First-principles data

alpha-quartz GeO2 (P3121), vacancy of O, charge +2 | DFT (r2SCAN) (remark: such values missed their lab check) | initial-state O 1s core-level binding energy shift relative to the pristine crystal for an atom 3.1 Å from the defect center (higher value of 2 inequivalent site types at that distance): 1.26 eV | initial-state O 1s BE shift vs. pristine bulk (one atom, 3.2 Å from defect center): 1.29 eV | initial-state O 1s BE shift vs. pristine bulk (one atom, 3.5 Å from defect center): 0.81 eV | initial-state O 1s BE shift vs. pristine bulk (one atom, 3.7 Å from defect center): 0.89 eV | initial-state Ge 2p BE shift vs. pristine bulk (one atom, 3.9 Å from defect center): 1.56 eV | initial-state Ge 2p BE shift vs. pristine bulk (one atom, 4.3 Å from defect center): 1.02 eV
ordered Hf0.5Zr0.5O2 (Pc), complex formed by an aluminum-for-zirconium substitution and a fluorine-for-oxygen substitution, ferroelectric orthorhombic phase with alternating (001) planes of Hf and Zr, q = 0, at the O site neighboring 2 Zr at 2.04–2.16 Å and 1 Hf at 2.13 Å | DFT (r2SCAN) (remark: such values missed their lab check) | initial-state O 1s BE shift vs. pristine bulk (one atom, 5.1 Å from defect center): 0.19 eV